{"compound": "BN", "space_group": "F-43m", "system": "(110) surface, 5.1 Å film", "method": "DFT (PBE)", "E_vac − E_CBM [eV]": 3.9, "lab value": "BN (cubic, F-43m): electron affinity = -0.3 eV"}
{"compound": "RhTe2(100) slab", "space_group": "Pnnm, orthorhombic", "system": "13.5 Å thin film", "method": "revPBE", "remark": "doubtful", "N(E) within ~0.2 eV of E_F [states/eV per atom]": 0.792}
{"compound": "ordered PtGe0.5Si0.5(010) slab", "space_group": "P21/m, monoclinic", "system": "7.3 Å thin film", "method": "DFT (PBEsol)", "N(E) within ~0.2 eV of E_F [states/eV per atom]": 0.380}
{"compound": "NiCuAl2", "space_group": "P4/mmm, tetragonal", "method": "DFT (PBE)", "a [Å]": 2.923, "c-axis lattice parameter [Å]": 5.938}
{"compound": "wurtzite ZnSe", "space_group": "P63mc", "system": "(10-10) surface, 6.9 Å film", "method": "DFT (PBEsol)", "E_vac − E_CBM [eV]": 3.8, "lab value": "ZnSe (cubic, F-43m): electron affinity = 4.09 eV"}
{"compound": "HgZn5S3Se3", "space_group": "P3m1", "system": "As substituting for S (next to 3 Hg and 1 Zn), 1 in 9", "method": "DFT (PBE)", "substitutional energy [eV]": 1.5}
{"compound": "ScCu2AlO4", "space_group": "P-3m1, trigonal", "system": "neutral Sc vacancy (V_Sc), 32-atom supercell, elemental reference states", "method": "MACE-MPA-0 (machine-learned potential)", "formation energy E_f [eV]": 9.5}
{"compound": "ordered W0.5Mo0.5O3", "space_group": "Pm, monoclinic", "system": "nanosheet, 1-layer slab", "method": "DFT (LDA)", "theoretical E_g^dir [eV]": 2.044}
{"compound": "TiMoS4", "space_group": "Pm, monoclinic", "system": "nanosheet, thickness of 2 layers", "method": "PBE+D3(BJ)", "cleavage energy E_cl [J m⁻²]": 0.6}
{"compound": "Cs2ScInF6", "space_group": "Fm-3m", "method": "SevenNet-0 (machine-learned potential)", "aggregate compressional wave velocity V_P [km/s]": 3.468, "S-wave velocity of the polycrystalline material [km/s]": 1.650, "elastic-constant Debye temperature T_D [K]": 200.3}
{"compound": "tetragonal WSi2", "space_group": "I4/mmm", "system": "(110) surface, 9.0 Å film", "method": "AM05", "remark": "doubtful: it includes the strain energy of another functional's geometry", "specific surface energy [J m⁻²]": 2.5}
{"compound": "CoMnCTe(100) slab", "space_group": "Pmn21, orthorhombic", "system": "8.8 Å thin film", "method": "DFT (r2SCAN)", "remark": "doubtful: it includes the strain energy of another functional's geometry", "specific surface energy [J m⁻²]": 0.4}
{"compound": "Ba2HfZrO6", "space_group": "P4/mmm, tetragonal", "system": "Sc-for-Hf substitution (Sc_Hf), 1 out of 4", "method": "DFT (r2SCAN)", "remark": "doubtful: the moment doesn't fit the electron count, so bands are partly filled on this k-mesh", "total spin moment m_s of the cell [μB]": 0.747, "largest on-site spin moment [μB]": 0.069}
{"compound": "GaN", "system": "(10-10)-oriented film, approx. thickness 11 Å, Sc instead of the outermost Ga", "method": "vdW-DF-cx", "E_vac − E_CBM [eV]": 1.7}
{"compound": "NaMnP", "space_group": "P4/nmm", "system": "(100) surface, 9.4 Å film", "method": "DFT (LDA)", "net magnetization [Bohr magnetons per atom]": 0.6}
{"compound": "MgZn2S2Se(11-20) slab", "space_group": "P3m1, trigonal", "system": "5.9 Å thin film", "method": "PBE0@PBE", "valence band maximum below the vacuum level [eV]": 7.1}